Calculations on gaseous Ir(C2H5)ClI(CO)2 with ωB97X-D3(BJ) yield a net dipole moment of 5.19 D.

Calculations on gaseous NiH(dmamp) (name: (1-dimethylamino-2-methyl-2-propoxo)hydridonickel) with ωB97M-V without VV10//ωB97X-D3(BJ) yield a net dipole moment of 4.47 D.

With ωB97M-V without VV10//ωB97X-D3(BJ), we obtain for gaseous W(PF3)4 (name: tetrakis(trifluorophosphine)tungsten) a net dipole moment of 4.09 D.

With ωB97X-D3(BJ), we obtain for gaseous Si(N(CH3)2)3(NHNH2) a net dipole moment of 1.32 D.

Calculations on gaseous IrH(GeH3)(acac)(CO) (acac: acetylacetonate) with ωB97X-D3(BJ) yield a net dipole moment of 4.21 D.

Calculations on gaseous Ir(C2H5)Cl3I with ωB97X-D3(BJ) yield a net dipole moment of 4.43 D.

Calculations on gaseous Y(NH2NH)Cl2 with ωB97X-D3(BJ) yield a net dipole moment of 5.39 D.

With ωB97X-D3(BJ), we obtain for gaseous Nb(CH3)3F2 a net dipole moment of 0.01 D.

With ωB97M-V without VV10//ωB97X-D3(BJ), we obtain for gaseous LaEt3 (name: triethyllanthanum) a net dipole moment of 1.59 D.

Calculations on gaseous Ir(SiHCl2)(cod) (cod: 1,5-cyclooctadiene) with ωB97X-D3(BJ) yield a net dipole moment of 3.46 D.

Calculations on gaseous Ti(NH2)3Br with ωB97X-D3(BJ) yield a net dipole moment of 3.29 D.

With rev-vdW-DF2, we obtain for gaseous Al2(C5H10N)2(Me)4 (C5H10N has SMILES [NH-]C1CCCC1) (from the crystal with space group P41212, 4 formula units per primitive cell) a permanent electric dipole moment (μ) of 0.20 D, a harmonic wavenumber of the lowest-frequency vibrational mode of 25 cm^-1, a ⟨Al–C⟩ of 1.975 Å and a ⟨Al–N⟩ of 1.975 Å.

Calculations on gaseous Ru(OH)3F2 with ωB97X-D3(BJ) yield a net dipole moment of 1.25 D.

With ωB97X-D3(BJ), we obtain for gaseous V(N(CH3)2)Cl3 a net dipole moment of 4.88 D.

Calculations on gaseous Ir(EtCp)Cl2 with ωB97X-D3(BJ) yield a net dipole moment of 7.96 D.

Calculations on gaseous RhH(EtCp)Br(CO) with ωB97X-D3(BJ) yield a net dipole moment of 5.52 D.

With ωB97M-V without VV10//ωB97X-D3(BJ), we obtain for gaseous Cr(OAc)3 (name: tris(acetato)chromium) a net dipole moment of 0.17 D.

With ωB97X-D3(BJ), we obtain for gaseous RuH(C6H6)(GeH3) a net dipole moment of 4.92 D.

Calculations on gaseous Mo(OH)3Cl with ωB97X-D3(BJ) yield a net dipole moment of 0.33 D.

With ωB97X-D3(BJ), we obtain for gaseous Mo(SiCl3)Br3 a net dipole moment of 2.17 D.

Calculations on gaseous WCl2I3 with ωB97X-D3(BJ) yield a net dipole moment of 0.73 D.

Calculations on gaseous Cu(Me-amd)2 (name: bis(N,N'-dimethylacetamidinato)copper) with ωB97M-V without VV10//ωB97X-D3(BJ) yield a net dipole moment of 0.01 D.